{"compound": "hydroxylated rutile SnO2(110) with 4.7 terminal and 4.7 bridging OH per nm²", "system": "Ga atom (in C4H10Ga; bonded to 2 C, and to 2 O of the surface) of the adsorbed product of the step O-H* + GaEt3 → O-GaEt2* + C2H6, coverage 0.78 per nm²", "method": "r2SCAN on r2SCAN+rVV10 geometries", "remark": "the product may have lower forms", "initial-state Bader charge of Ga (no core hole) [e]": 1.46, "final-state Bader charge of Ga, including the core-hole charge [e]": 1.75, "extra electrons in the adsorbate's Bader volumes with the core hole relative to the ground state (overestimate of charge transfer)": 0.25}
{"compound": "wurtzite GaN", "space_group": "P63mc", "system": "P on N's site next to a vacancy of Ga, charge -3, atom: Ga with 3 N at 1.97 to 1.98 Å and 1 P at 2.23 Å, 2.2 Å from the defect", "method": "r2SCAN", "ground-state partial charge on gallium from Bader analysis [e]": 1.33, "defect-induced change in the Bader charge on gallium [e]": -0.28}
{"compound": "zinc-blende GaP", "space_group": "F-43m", "system": "Si on P's site, charge -1, atom: Ga with 1 Si at 2.35 Å and 3 P at 2.37 Å, 2.3 Å from the defect", "method": "r2SCAN", "ground-state partial charge on gallium from Bader analysis [e]": 0.56, "defect-induced change in the Bader charge on gallium [e]": -0.24}
{"compound": "an extra Ga atom in amorphous HfO2", "system": "charge +2, mean over cells' lowest sites", "method": "r2SCAN", "remark": "a learned potential made the glass; charge or spin leaves the guest in some cells", "electrons lost by Ga according to Bader charge analysis [e]": 1.66, "N↑ − N↓ [μ_B]": 1}